Relaxed structures from a DFT study of Cl substituting for Si at the coincidence interface of C54 TiSi2(001) with two sheets of graphene

They can include metastable forms and reference structures, such as a clean host or a free molecule. Learned potentials proposed many of the starting structures, and made any amorphous part.

A slab (C48ClSi41Ti21), relaxed in r2SCAN+rVV10 with the first 33 atoms held:
111
Lattice="7.103 4.1253 0 -7.1453 4.1253 0 0 0 32.85" pbc="T T F"
C 0.373 1.12 9.804
C -0.817 1.809 9.791
C 1.558 1.809 9.846
C -0.826 3.184 9.804
C 1.55 3.184 9.85
C 3.924 3.184 9.816
C -2.015 3.872 9.819
C 0.36 3.873 9.82
C 2.735 3.872 9.849
C 5.109 3.873 9.774
C -2.023 5.246 9.799
C 0.351 5.247 9.805
C 5.1 5.247 9.793
C -3.213 5.934 9.832
C -0.837 5.934 9.768
C -0.845 7.309 9.757
C 0.34 7.997 9.791
C -3.199 3.184 9.867
C -4.39 3.873 9.879
C -4.398 5.246 9.863
C 2.726 5.246 9.866
C 1.536 5.935 9.852
C 3.912 5.934 9.851
C 1.527 7.309 9.851
Ti 0.351 2.51 13.166
Si -1.908 3.836 13.214
Si 2.838 3.839 13.213
Si -4.543 5.298 13.215
Si 0.211 5.307 13.21
Si 4.976 5.291 13.208
Ti -2.051 6.631 13.166
Ti 2.7 6.632 13.16
Si 0.426 7.975 13.204
C -0.88 0.51 6.48
C -2.07 1.199 6.489
C 0.305 1.199 6.49
C -4.453 2.573 6.511
C -2.078 2.573 6.496
C 0.296 2.573 6.493
C 2.671 2.573 6.505
C -5.643 3.261 6.501
C -3.268 3.261 6.509
C -0.893 3.261 6.49
C 1.482 3.261 6.502
C 3.856 3.261 6.496
C -5.651 4.635 6.502
C -3.276 4.635 6.506
C -0.902 4.635 6.486
C 1.473 4.635 6.501
C 3.848 4.635 6.498
C -4.466 5.324 6.509
C -2.091 5.324 6.49
C 0.284 5.324 6.488
C 2.658 5.324 6.508
C -2.099 6.698 6.484
C 0.275 6.698 6.485
C -0.914 7.387 6.476
Si 1.554 1.843 15.322
Si -0.859 3.171 15.322
Si 3.89 3.174 15.323
Ti -3.225 4.569 15.278
Ti 1.524 4.572 15.275
Ti 6.274 4.569 15.285
Si -0.842 5.969 15.322
Si 3.911 5.964 15.317
Si 1.491 7.299 15.316
Si -0.797 1.827 17.45
Si -3.253 3.186 17.446
Si 1.491 3.19 17.447
Ti -5.6 4.569 17.438
Ti -0.851 4.57 17.439
Ti 3.899 4.571 17.447
Si -3.199 5.951 17.448
Si 1.556 5.953 17.447
Si -0.902 7.313 17.452
Si 0.323 1.102 19.566
Ti -2.026 2.499 19.565
Ti 2.72 2.516 19.564
Si -4.381 3.9 19.562
Si 0.372 3.913 19.566
Si 5.122 3.905 19.576
Si -2.069 5.24 19.563
Si 2.675 5.235 19.576
Ti 0.327 6.632 19.57
Ti 0.347 2.507 21.667
Si -2 3.889 21.671
Si 2.741 3.91 21.733
Si 5.057 5.23 21.733
Si -4.451 5.251 21.671
Si 0.31 5.255 21.721
Ti -2.066 6.635 21.688
Ti 2.718 6.63 21.687
Si 0.342 8.011 21.721
Si 1.542 1.862 23.782
Si -5.498 3.233 23.797
Si -0.847 3.153 23.783
Ti -3.225 4.57 23.779
Si -0.952 5.907 23.798
Si 3.907 3.197 23.898
Ti 6.288 4.529 23.885
Ti 1.51 4.611 23.885
Si 3.89 5.943 23.897
Si 0.328 6.632 25.633
Si -0.861 1.931 25.875
Si 1.555 3.083 25.874
Si -3.335 3.181 25.937
Ti -0.93 4.482 25.936
Ti -5.52 4.658 25.935
Si -3.116 5.96 25.937
Ti 3.898 4.57 26.118
Cl 3.887 4.572 28.361

A slab (C48Si42Ti21), relaxed in r2SCAN+rVV10 with the first 33 atoms held:
111
Lattice="7.103 4.1253 0 -7.1453 4.1253 0 0 0 32.85" pbc="T T F"
C 0.373 1.12 9.804
C -0.817 1.809 9.791
C 1.558 1.809 9.846
C -0.826 3.184 9.804
C 1.55 3.184 9.85
C 3.924 3.184 9.816
C -2.015 3.872 9.819
C 0.36 3.873 9.82
C 2.735 3.872 9.849
C 5.109 3.873 9.774
C -2.023 5.246 9.799
C 0.351 5.247 9.805
C 5.1 5.247 9.793
C -3.213 5.934 9.832
C -0.837 5.934 9.768
C -0.845 7.309 9.757
C 0.34 7.997 9.791
C -3.199 3.184 9.867
C -4.39 3.873 9.879
C -4.398 5.246 9.863
C 2.726 5.246 9.866
C 1.536 5.935 9.852
C 3.912 5.934 9.851
C 1.527 7.309 9.851
Ti 0.351 2.51 13.166
Si -1.908 3.836 13.214
Si 2.838 3.839 13.213
Si -4.543 5.298 13.215
Si 0.211 5.307 13.21
Si 4.976 5.291 13.208
Ti -2.051 6.631 13.166
Ti 2.7 6.632 13.16
Si 0.426 7.975 13.204
C 0.297 1.166 6.489
C -2.086 2.54 6.495
C 0.289 2.54 6.493
C 2.663 2.54 6.506
C -3.276 3.228 6.509
C -0.901 3.228 6.489
C 1.474 3.228 6.503
C 3.848 3.228 6.495
C -5.659 4.602 6.502
C -3.284 4.603 6.506
C -0.909 4.603 6.485
C 1.465 4.603 6.502
C 3.84 4.602 6.498
C 6.215 4.602 6.478
C -4.474 5.291 6.51
C -2.099 5.291 6.488
C 0.276 5.291 6.488
C 2.65 5.291 6.509
C 5.025 5.291 6.487
C -2.107 6.665 6.481
C 0.267 6.665 6.484
C 2.642 6.665 6.513
C -0.922 7.354 6.474
C 1.452 7.354 6.502
Si 1.555 1.845 15.323
Si -0.86 3.171 15.323
Si 3.889 3.174 15.322
Ti -3.225 4.569 15.279
Ti 1.524 4.572 15.276
Ti 6.275 4.571 15.286
Si -0.841 5.969 15.322
Si 3.912 5.965 15.316
Si 1.492 7.3 15.315
Si -3.254 3.187 17.448
Si 1.492 3.19 17.448
Ti -5.6 4.569 17.438
Ti -0.85 4.572 17.441
Ti 3.9 4.571 17.445
Si -3.199 5.953 17.448
Si 1.555 5.953 17.447
Si -0.797 1.828 17.452
Si -0.902 7.313 17.45
Si 0.326 1.104 19.567
Ti -2.027 2.502 19.568
Ti 2.721 2.514 19.567
Si -4.378 3.903 19.563
Si 0.368 3.907 19.565
Si 5.122 3.907 19.573
Si -2.068 5.242 19.565
Si 2.675 5.238 19.571
Ti 0.327 6.632 19.567
Ti 0.357 2.503 21.67
Si -2.002 3.896 21.679
Si 2.742 3.907 21.719
Si -4.45 5.247 21.684
Si 5.067 5.236 21.72
Si 0.318 5.253 21.709
Ti -2.06 6.64 21.685
Ti 2.713 6.633 21.686
Si 0.347 8.011 21.723
Si 1.546 1.84 23.811
Si -0.858 3.132 23.768
Si -5.51 3.246 23.815
Ti -3.229 4.557 23.808
Si -0.916 5.907 23.775
Si 3.885 3.184 23.861
Ti 6.269 4.513 23.874
Ti 1.511 4.608 23.862
Si 3.874 5.925 23.871
Si 0.306 6.664 25.652
Si -0.961 1.922 25.883
Si -3.363 3.061 25.944
Si 1.352 3.142 25.891
Ti -0.899 4.473 25.875
Si -2.982 5.956 25.906
Ti 3.76 4.534 25.997
Ti -5.444 4.695 25.999
Si 2.797 2.551 27.607
